{"compound": "famatinite-type Cu₃AsSe₄", "system": "Sn-for-As substitution, 1-in-4 replacement", "method": "DFT-PBEsol", "unit-cell parameter a [Å]": 5.548, "c-axis length [Å]": 11.05, "average distance from the impurity site to the 4 nearest atoms [Å]": 2.572, "change in cell volume per atom [%]": 0.961}
{"compound": "SnPtSe4", "space_group": "P2/m", "method": "rev-vdW-DF2", "remark": "doubtful", "electronic density of states near the Fermi level (within about 0.2 eV) [states/eV per atom]": 0.086}